First-principles data

* Co3Pt2PdNi2 (Pmmm): SevenNet-0 (machine-learned potential) formation enthalpy -0.04 eV per atom
* AuCu2GeTe4 (Aem2): hybrid DFT (HSE06) (remark: doubtful: it includes the strain energy of another functional's geometry) formation enthalpy -0.15 eV per atom
* La9Co2Sn3 (P-3m1): BLYP (remark: doubtful: it includes the strain energy of another functional's geometry) formation enthalpy -0.39 eV per atom
* ordered Cd0.4Zn0.6Se (I-4m2): hybrid DFT (HSE06) (remark: doubtful: it includes the strain energy of another functional's geometry) formation enthalpy -0.81 eV per atom
* ordered BaMg0.5Hg0.5As2 (I-4m2): DFT (r2SCAN) formation enthalpy -0.82 eV per atom
* Pt2NiGa (P4/mmm): WC formation enthalpy -0.43 eV per atom
* Sc2FeAl4Sn2 (I4/mmm): DFT (PBEsol) formation enthalpy -0.50 eV per atom
* Co4PtCu (Pmm2): DFT (r2SCAN) formation enthalpy -0.02 eV per atom
* Sc4Ag2CuAl (R-3m): DFT (LDA) (remark: doubtful: it includes the strain energy of another functional's geometry) formation enthalpy -0.31 eV per atom
* Lu3TiO (Pm-3m): SevenNet-0 (machine-learned potential) formation enthalpy -1.09 eV per atom
* PdCuGa2 (P4/mmm): DFT (r2SCAN) formation enthalpy -0.29 eV per atom
* BaCdBiF (P4/nmm): hybrid DFT (HSE06) (remark: doubtful: it includes the strain energy of another functional's geometry) formation enthalpy -1.87 eV per atom